HgSc8ZnZr2 in I4/mmm, #139
functional: DFT (PBEsol)
heat of formation: -0.1 eV per atom